KH2AsO4 (Fdd2): calculated and measured properties

Polarization
- calculated, r2SCAN+rVV10, at 0 K, by one route: 6.9 μC/cm²
- experiment: 5 μC/cm² (spontaneous polarisation, below Curie temperature of 96 K)